Simulation summary

PET-OMAD-S (machine-learned potential) gives trigonal BaGa2H2 in No. 164 a formation energy per atom of -0.49 eV atom⁻¹. HSE06 predicts that triclinic BrLuMoO4 in No. 2 has a formation energy per atom of -2.46 eV atom⁻¹.